HISS gives Ba2 Ge4 In1 Pt2 Sn1 (space group P4mm) (1 + 1 superlattice) a theoretical energy gap of 0.0 eV. GGA-PBEsol predicts that As1 Er1 P1 Pd1 (space group P4/nmm) has a theoretical energy gap of 0.0 eV. WC gives C2 Cr1 Hf1 N2 Ti2 (space group Cm) (2 + 2 superlattice) a theoretical energy gap of 0.0 eV. DFT-LDA predicts that C1 Hf1 S1 Zr1 (space group P$\bar{6}$m2) has a theoretical energy gap of 0.0 eV.